Crystal, Space group, System, Functional, Remark, Result, observed
Ba2Li, I4/mcm, -, r²SCAN, -, frequency of the lowest Γ-point optical mode (negative values denote imaginary frequencies) -29.22 cm⁻¹, -
CNVW3, Imm2, -, r²SCAN, -, frequency of the lowest Γ-point optical mode (negative values denote imaginary frequencies) 115.6 cm⁻¹, -
Rb2K2SrCa3Sb4, Fmm2, -, GGA-PBEsol, -, average ε_∞ 6.247; directionally averaged long-wavelength refractive index 2.499, -
Cr3FeW2, Amm2, same cell size and shape as W2Cr3Mo, GGA-PBEsol, -, frequency of the lowest Γ-point optical mode (negative values denote imaginary frequencies) 115.0 cm⁻¹, -
H6LuOs, R-3m, -, LDA, -, formation energy from the elements -0.3 eV atom⁻¹, -
NiSn, P63/mmc, +1.5% [0001] uniaxial strain, HSEsol, -, frequency of the lowest Γ-point optical mode (negative values denote imaginary frequencies) 140.3 cm⁻¹, -
AlAuTi, P-6m2, -, GAM, without LO-TO splitting, highest Γ-point phonon frequency 342 cm⁻¹, -
CLaMo2Si2, P4/mmm, -, GGA-PBEsol, without LO-TO splitting, highest Γ-point phonon frequency 549 cm⁻¹, -
Cu, Fm-3m, -1% uniaxial strain along [001], GGA-PBEsol, -, DOS within ~0.2 eV of E_F 0.298 states/eV per atom; mean carrier speed at the Fermi energy 10.87 10⁵ m/s; ħω_p (directional average) 9.096 eV; basal-plane Drude plasma energy ħω_p 9.097 eV; unscreened plasma frequency along c 9.095 eV; directionally averaged resistivity–mean free path product 6.496 10⁻¹⁶ Ω m², "unstrained Cu (Fm-3m): plasma energy = 9.3 eV (optical constants), plasma energy = 9.3 eV (bulk, Drude parameter), plasma energy = 8.76 eV (Drude fit to optical data)"
Al4NP3, P3m1, -, HSE06, -, calculated lowest direct bandgap 1.246 eV; directionally averaged hole effective mass (harmonic mean) 0.437 m₀, -
Ba3MgO, Pm-3m, +2% biaxial strain parallel to (001), LDA, without LO-TO splitting, highest Γ-point phonon frequency 201 cm⁻¹, -
MnPt5, P4/mmm, -, GGA-PBEsol, not the ground state, DOS within ~0.2 eV of E_F 1.359 states/eV per atom; degree of spin polarisation around E_F 21.21 %; VRH shear modulus G 76.62 GPa; Hill Young's modulus E_H 208.1 GPa; elastic constant C11 384.9 GPa; elastic constant C12 145.3 GPa, -
CuOTeY, P4/nmm, -, r²SCAN, -, calculated band gap 1.6 eV, -
Hf2PdRu, Fm-3m, -, PET-OMAD-S (machine-learned potential), -, polycrystalline P-wave velocity 4.038 km s⁻¹; polycrystalline transverse sound velocity 1.647 km s⁻¹; Debye characteristic temperature from elastic data 215.3 K, -
BaSrScAsO6, F-43m, -, GGA-PBEsol, without LO-TO splitting, highest Γ-point phonon frequency 752 cm⁻¹, -
STeW, R3m, at a pressure of 4.5 GPa, RS-DDH, -, calculated band gap 0.7 eV, -
Zn3In2Te2, R-3m, on the lattice of Ni3In2Te2, HSE06, -, calculated band gap 0.0 eV, -
Co2SbAsSe2, P21, -, HSE06, -, mean atomic volume 17 A^3/atom, -
Ag2CV2, R-3m, -, rMS-RPBEl, -, formation energy from the elements -0.2 eV atom⁻¹, -
B2HfRu2, I4/mmm, at a pressure of 4 GPa, GGA-PBEsol, -, frequency of the lowest Γ-point optical mode (negative values denote imaginary frequencies) 127.8 cm⁻¹, -
ordered Sc0.5In0.5N, P4/nmm, -, SOGGA11, -, CBM effective mass 0.33 m₀, -
ordered Al0.25In0.25Ga0.5P0.75As0.25, Cm, -, MACE-MPA-0 (machine-learned potential), -, mean atomic volume 23 A^3/atom, -
Co5Nb, Cmmm, -, PBEsol+DMFT, -, largest screened d-shell local moment in the paramagnetic phase 0.590 μB; maximum instantaneous local moment of a d shell 1.738 μB; quasiparticle mass renormalisation 1.864, -
PtSn, P63/mmc, same cell size and shape as TiSn, r²SCAN, without LO-TO splitting, highest Γ-point phonon frequency 138 cm⁻¹, -